DFT results

Sn₈S₃Se₃Te₂ in Pm, cell parameters taken from Ge₈S₃Se₃Te₂; revTPSS; calculated band gap 0.00 eV
Al₃P₂As in P3m1, shear strain of +3.38% between the [112̄0] and [11̄00] directions; HSE06@PBE; calculated smallest direct gap 3.064 eV